Calculated properties

cubic caesium silver bismuth chloride; r2SCAN meta-GGA; effective mass of electrons 0.38 mₑ
monoclinic CaSe3 (Pc); HSE06 hybrid DFT; effective mass of electrons 0.31 mₑ
trigonal BGa2As2Sb (P3m1); HLE17; effective mass of electrons 0.06 mₑ
CdHg2BeTe4 (I-4); HSE06 hybrid DFT; effective mass of electrons 0.09 mₑ
SrLaS2F (P4/nmm); vdW-DF-cx (remark: doubtful: the gap is so narrow that the bands may be inverted); effective mass of electrons 0.39 mₑ
tetragonal Ba2AgAsO6 (I4/m); r2SCAN+rVV10; effective mass of electrons 2.47 mₑ
orthorhombic MgPbPAs (I2_12_12_1); r2SCAN meta-GGA; effective mass of electrons 0.06 mₑ
tetragonal MnZnSe2 (P-4m2); r2SCAN+rVV10 (remark: not the ground state); effective mass of electrons 0.78 mₑ